a-SiO2 (4.1 OH/nm²), reaction O-H* + Ru(acac)2(CO)2 → O-Ru(acac)(CO)2* + Hacac (Ru(acac)2(CO)2 = bis(acetylacetonato)dicarbonylruthenium) at a full inhibitor layer of acetic acid (bound by AcOH + OH* → C2H3O2* + H2O; 3.4 per nm²), less one molecule per cell,, 1.45 nm² cell, gas at 10 Pa by transition-state theory on rev-vdW-DF2//r2SCAN+rVV10 (remark: not checked against measurements; one patch of a glass that a learned potential made; the slab has a lower form; with estimated vibrations) → base-10 logarithm of the per-site net rate in s⁻¹ at 150 °C, assuming no competing reactions -10.7, base-10 logarithm of the per-site net rate in s⁻¹ at 250 °C, assuming no competing reactions -9.4, base-10 logarithm of the per-site net rate in s⁻¹ at 350 °C, assuming no competing reactions -8.4